{"compound": "MnFe2Co", "space_group": "Imma", "method": "DFT-PBEsol", "mean distance from Co to its 8 nearest neighbours [Å]": 2.427}